| formula | theory | remark | result |
|---|---|---|---|
| amorphous silicon boron oxynitride (Si0.67B0.33O0.956N0.586) | r2SCAN with HSE06's shift | a learned potential made the glass | calculated Tauc optical gap 5.02 eV; RI at 633 nm 1.680 |
| amorphous Ge0.4Se0.39Si0.21 | r2SCAN with HSE06's shift | a learned potential made the glass; this method failed a lab check: Tauc gap, between like materials | calculated Tauc optical gap 1.04 eV |